Calculated properties

With r2SCAN, we obtain for Zr-site La in m-zirconium dioxide (charge -1, atom: Zr with 7 O at 1.98 to 2.27 Å, 4.0 Å from the defect) a Bader charge of Zr (ground state) of 2.64 e and a change in the Bader charge of Zr (from the perfect crystal) of -0.02 e.